Computed values

With DFT-r2SCAN, we obtain for an In atom (with a share of the trapped electrons; neighbours O at 2.07, 2.17 and 2.18 Å; nearest metal In at 2.97 Å; 4.15 Å from the defect) at interstitial H (charge -1; as a hydroxyl; nearest metals Zn at 2.4 Å, Zn at 2.5 Å, In at 2.6 Å, In at 2.8 Å and In at 3.0 Å) in amorphous In-Ga-Zn oxide (In:Ga:Zn = 2:1:1) (remark: a learned potential made the glass; metals trap two of the electrons, and in HSE06 such forms are almost never as stable as charge +1) a change in atomic-sphere s occupancy Δns (same atom, with the defect minus without) of 0.16.

With DFT-r2SCAN, we obtain for an In atom (with a share of the trapped electrons; neighbours O at 2.08, 2.13, 2.17 and 2.59 Å; nearest metal In at 2.89 Å; 1.43 Å from the defect) at an O vacancy holding one H (charge -1; as H on metal; the missing O was bonded to 3 In; nearest metals In at 1.4 Å, In at 1.9 Å, In at 2.3 Å, In at 3.1 Å and In at 3.8 Å) in amorphous In₂O₃ (remark: a learned potential made the glass; metals trap two of the electrons, and in HSE06 such forms are almost never as stable as charge +1) a change in atomic-sphere s occupancy Δns (same atom, with the defect minus without) of 0.10.

With DFT-r2SCAN, we obtain for an In atom (with a share of the trapped electrons; neighbours O at 2.09, 2.17, 2.25 and 2.40 Å; nearest metal Zn at 2.67 Å; 3.27 Å from the defect) at interstitial H (charge -1; as a hydroxyl; nearest metals Ga at 2.4 Å, Zn at 2.6 Å, In at 2.9 Å, Zn at 3.0 Å and Zn at 3.0 Å) in amorphous In-Ga-Zn oxide (In:Ga:Zn = 1:3:2) (remark: a learned potential made the glass; metals trap two of the electrons, and in HSE06 such forms are almost never as stable as charge +1; includes a lasting rearrangement of the glass) a change in atomic-sphere s occupancy Δns (same atom, with the defect minus without) of 0.12.

Calculations on an In atom (with a share of the trapped electrons; neighbours O at 2.10, 2.18, 2.34 and 2.35 Å; nearest metal In at 3.03 Å; 3.65 Å from the defect) at interstitial H (charge -1; as a hydroxyl; nearest metals Ga at 2.4 Å, In at 2.8 Å, In at 2.8 Å, Ga at 2.9 Å and Zn at 2.9 Å) in low-density non-crystalline InGaZnO₄ (mass density 5.53 g/cm³) with DFT-r2SCAN (remark: a learned potential made the glass; it may ionize in a larger cell; metals trap two of the electrons, and in HSE06 such forms are almost never as stable as charge +1; includes a lasting rearrangement of the glass) yield a change in atomic-sphere s occupancy Δns (same atom, with the defect minus without) of 0.13.

Calculations on a Zn atom (with a share of the trapped electrons; neighbours O at 1.94, 2.01 and 2.03 Å; nearest metal In at 2.53 Å; 4.33 Å from the defect) at interstitial H (charge -1; as a hydroxyl; nearest metals Zn at 2.6 Å, In at 2.7 Å, In at 2.7 Å, Zn at 2.9 Å and In at 2.9 Å) in amorphous In-Ga-Zn oxide (In:Ga:Zn = 2:1:2) with DFT-r2SCAN (remark: a learned potential made the glass; it may ionize in a larger cell; metals trap two of the electrons, and in HSE06 such forms are almost never as stable as charge +1) yield a change in atomic-sphere s occupancy Δns (same atom, with the defect minus without) of 0.08.

Calculations on an In atom (with a share of the trapped electrons; neighbours O at 2.04, 2.15, 2.19 and 2.53 Å; nearest metal Ga at 2.67 Å; 2.87 Å from the defect) at an O vacancy holding one H (charge -1; as H on metal; the missing O was bonded to 3 In and 1 Ga; nearest metals Ga at 1.7 Å, In at 2.4 Å, In at 2.6 Å, In at 2.9 Å and In at 3.4 Å) in a-InGaZnO (In:Ga:Zn = 3:1:1) with DFT-r2SCAN (remark: a learned potential made the glass; it may ionize in a larger cell; metals trap two of the electrons, and in HSE06 such forms are almost never as stable as charge +1; includes a lasting rearrangement of the glass) yield a change in atomic-sphere s occupancy Δns (same atom, with the defect minus without) of 0.09.

With DFT-r2SCAN, we obtain for a Zn atom (with a share of the trapped electrons; neighbours O at 2.01, 2.01 and 2.12 Å; nearest metal Zn at 2.44 Å; 4.29 Å from the defect) at interstitial H (charge -1; as a hydroxyl; nearest metals Zn at 2.2 Å, Zn at 2.4 Å, Zn at 2.4 Å, In at 2.6 Å and Zn at 2.7 Å) in amorphous In-Zn-O with In:Zn = 1:3 (remark: a learned potential made the glass; it may ionize in a larger cell; metals trap two of the electrons, and in HSE06 such forms are almost never as stable as charge +1; includes a lasting rearrangement of the glass) a change in atomic-sphere s occupancy Δns (same atom, with the defect minus without) of 0.08.

Calculations on an In atom (with a share of the trapped electrons; neighbours O at 2.11, 2.15, 2.16, 2.28 and 2.41 Å; nearest metal In at 2.98 Å; 2.26 Å from the defect) at an O vacancy holding one H (charge -1; as H on metal; the missing O was bonded to 4 In; nearest metals In at 1.9 Å, In at 2.0 Å, In at 2.3 Å, In at 2.3 Å and Ga at 3.5 Å) in a-InGaZnO (In:Ga:Zn = 3:1:2) with DFT-r2SCAN (remark: a learned potential made the glass; metals trap two of the electrons, and in HSE06 such forms are almost never as stable as charge +1) yield a change in atomic-sphere s occupancy Δns (same atom, with the defect minus without) of 0.06.

Calculations on a Zn atom (with a share of the trapped electrons; neighbours O at 1.99, 2.06 and 2.18 Å; nearest metal Zn at 2.65 Å; 3.79 Å from the defect) at interstitial H (charge -1; as a hydroxyl; nearest metals Zn at 2.4 Å, In at 2.4 Å, In at 2.8 Å, Zn at 3.0 Å and In at 3.0 Å) in amorphous In-Zn-O with In:Zn = 1:2 with DFT-r2SCAN (remark: a learned potential made the glass; it may ionize in a larger cell; metals trap two of the electrons, and in HSE06 such forms are almost never as stable as charge +1) yield a change in atomic-sphere s occupancy Δns (same atom, with the defect minus without) of 0.07.

With DFT-r2SCAN, we obtain for an In atom (with a share of the trapped electrons; neighbours O at 2.13, 2.20, 2.21 and 2.40 Å; nearest metal Ga at 2.66 Å; 1.93 Å from the defect) at an O vacancy (charge 0; the missing O was bonded to 1 In and 2 Ga; nearest metals Ga at 1.4 Å, In at 1.9 Å, Ga at 2.0 Å, In at 3.5 Å and In at 3.6 Å) in a-InGaZnO (In:Ga:Zn = 4:1:1) (remark: a learned potential made the glass) a change in atomic-sphere s occupancy Δns (same atom, with the defect minus without) of 0.12.

Calculations on an In atom (with a share of the trapped electrons; neighbours O at 2.10, 2.10 and 2.20 Å; nearest metal Ga at 2.60 Å; 2.92 Å from the defect) at interstitial H (charge -1; as a hydroxyl; nearest metals Ga at 2.5 Å, In at 2.6 Å, In at 2.8 Å, In at 2.9 Å and In at 3.0 Å) in amorphous In-Ga-O with In:Ga = 1:1 with DFT-r2SCAN (remark: a learned potential made the glass; metals trap two of the electrons, and in HSE06 such forms are almost never as stable as charge +1; includes a lasting rearrangement of the glass) yield a change in atomic-sphere s occupancy Δns (same atom, with the defect minus without) of 0.16.

With DFT-r2SCAN, we obtain for a Ga atom (with a share of the trapped electrons; neighbours O at 1.92, 2.04 and 2.27 Å; nearest metal Ga at 2.49 Å; 4.92 Å from the defect) at interstitial H (charge -1; as a hydroxyl; nearest metals Ga at 2.3 Å, Ga at 2.5 Å, Ga at 2.6 Å, Ga at 2.9 Å and Ga at 3.2 Å) in amorphous Ga₂O₃ (remark: a learned potential made the glass; metals trap two of the electrons, and in HSE06 such forms are almost never as stable as charge +1; includes a lasting rearrangement of the glass) a change in atomic-sphere s occupancy Δns (same atom, with the defect minus without) of 0.28.